Computed values

SevenNet-l3i5+D3(BJ) (machine-learned potential) predicts that CCl2La2 in P-3m1 has a G_VRH of 18.14 GPa, a VRH Young's modulus of 47.84 GPa, an elastic constant C11 of 76.57 GPa, an elastic constant C12 of 40.11 GPa, an elastic constant C13 of 28.70 GPa and an elastic constant C33 of 56.48 GPa.
MACE-MPA-0 (machine-learned potential) predicts that Co4PdPt3 in I4/mmm has a bulk modulus B of 222 GPa.
r2SCAN+D3(BJ) predicts that F in P6_3/m (external pressure of 4 GPa) (remark: doubtful: two programs disagree under rVV10) has a mean atomic volume of 12 Å³ per atom.
GGA-PBEsol predicts that CdZn4SeTe4 in R3m (-1.2% biaxial strain in the (10-10) plane) has a mean atomic volume of 28 Å³ per atom.
r²SCAN predicts that AsIn4P3 in P3m1 (+2.4% [0001] uniaxial strain) has an E(ε) − E(0) of 5.376 meV/atom and a tension-positive uniaxial stress of 2.714 GPa.
r²SCAN predicts that Al2As2InP in P3m1 (-1% [0001] uniaxial strain) has a mean atomic volume of 24 Å³ per atom.
HSEsol predicts that CaCu2O4Si in I-42m has a lowest optical phonon frequency at Γ (imaginary shown as negative) of 62.34 cm^-1.
HSE12s gives Ni3FeAl4 in P4/mmm an elastic constant C33 of 351.8 GPa, an elastic constant C44 of 119.9 GPa, a Poisson's ratio (Hill) of 0.247, a vL (polycrystal) of 7.267 km s⁻¹, a speed of sound (shear waves, polycrystal) of 4.211 km s⁻¹ and a θD from elastic constants of 615.7 K.
rev-vdW-DF2 predicts that Li2STe3Tl2 in C2 has a mean atomic volume of 32 Å³ per atom.
MS1 gives Al2GaZr in I4/mmm (lattice parameters set to ZrAl2Si values) a computed band gap Eg of 0.0 eV.
MACE-MPA-0 (machine-learned potential) predicts that Al3GaN2P2 in P3m1 has a mean atomic volume of 16 Å³ per atom.
EAM (force field) predicts that AuCu I (+2% [100] uniaxial strain) has a lowest optical phonon frequency at Γ (imaginary shown as negative) of 148.4 cm^-1.